Computed values

We ran DFT-r2SCAN on ScMg2Si2 (No. 127) and found that its shear modulus is 38 GPa and its Young's modulus is 96 GPa. We ran DFT-r2SCAN on Zr2VAl3 (No. 194) and found that its D_calc is 4.86 g/cc, its formation energy ΔE_cp relative to the most competing phases is 22 meV per atom, its E_coh is 4.98 eV per atom and its D(E_F) is 0.21 per eV per atom. When GdLuGaAlO6 (No. 88) is calculated with DFT-HSE06 (remark: the magnetic order is undecided), the magnetic moment is 0.00 μ_B/atom. We ran a hydrogen-like model (on r²SCAN's band mass) on Ge on Al's site in chalcopyrite InAlAs2 (I-42d) (remark: a hydrogen-like estimate) and found that its E_C − E_D for Ge (HSE06) is 0.01 eV and its distance of the deepest charge transition level from the closer band edge, calculated with HSE06 is 0.01 eV. We ran DFT-r2SCAN on In2Ta3S6 (No. 150) and found that its volume is 22.5 Å^3/atom. We ran r²SCAN+rVV10 on Zn3Al2As4 (No. 111) and found that its formation energy is -0.28 eV per atom. When the (201) surface plane of NaCo2O4 (No. 11) is calculated with r²SCAN+U+rVV10, the specific surface energy is 1.28 J/m². We ran DFT-r2SCAN on the (001) surface of Co3Ir (P2/m) (slab: large) and found that its O adsorption energy (r2SCAN) is 0.39 eV. We ran DFT-r2SCAN on the (011) surface of InAs3O9 (Pna21) and found that its specific surface energy is 0.55 J/m². When TlInTeO6 (No. 65) is calculated with r²SCAN+rVV10, the formation energy is -1.30 eV per atom. When Cs2AgVTeS3 (Cc) is calculated with r²SCAN+rVV10, the formation energy is -1.06 eV per atom. When the (11-23) surface of Rh2ZnTe (R-3m) is calculated with DFT-r2SCAN, the specific surface energy is 0.99 J/m².